First-principles data

formula	symmetry	system	theory	remark	electronic part of the relative permittivity after widening the bandgap to that of HSE06	static relative permittivity ε$_{r}$ with the bandgap opened to match HSE06
zinc-blende gallium monoarsenide	F$\bar{4}$3m	carriers: electrons	PBEsol, with the gap widened to HSE06's	-	11.3	13.3
Zn5OS4	I-4	carriers: holes	PBEsol, with the gap widened to HSE06's	-	5.2	8.9
CuAu-ordered copper aluminum selenide	P$\bar{4}$m2	carriers: electrons	PBEsol, with the gap widened to HSE06's	-	6.6	8.5
AgAl$_{3}$Sb$_{2}$Te$_{2}$	P$\bar{4}$m2	carriers: holes	PBEsol, with the gap widened to HSE06's	-	8.7	10.3
orthorhombic BiSbSe$_{3}$	-	carriers: electrons	PBEsol, with the gap widened to HSE06's	-	15.6	66.1
InGeSe	P-3m1	carriers: electrons	PBEsol, with the gap widened to HSE06's	-	9.4	11.3
rock-salt GaN	Fm-3m	-	PBEsol, with the gap widened to HSE06's	-	7.1	54.1
InAl$_{2}$Sb$_{3}$	Cc	-	PBEsol, with the gap widened to HSE06's	-	11.1	12.7
NaHoS2	R-3m	carriers: electrons	PBEsol, with the gap widened to HSE06's	4f levels left out	4.8	14.2
ZnSb$_{2}$	Pna2$_{1}$	carriers: electrons	PBEsol, with the gap widened to HSE06's	-	12.9	13.7
BaSrB4C4	I422	carriers: electrons	PBEsol, with the gap widened to HSE06's	-	11.9	20.7
zinc silicon nitride	I$\bar{4}$2d	carriers: holes	PBEsol, with the gap widened to HSE06's	-	4.7	9.2
Cd$_{2}$Si$_{2}$AsP$_{3}$	C2	carriers: holes	PBEsol, with the gap widened to HSE06's	-	10.0	12.5
NaB$_{3}$C	Pnma	carriers: electrons	PBEsol, with the gap widened to HSE06's	-	6.4	8.4
MgBe$_{3}$Se$_{4}$	P$\bar{4}$m2	carriers: holes	PBEsol, with the gap widened to HSE06's	-	5.2	7.7
In$_{7}$AlP$_{8}$	F$\bar{4}$3m	-	PBEsol, with the gap widened to HSE06's	-	9.0	11.8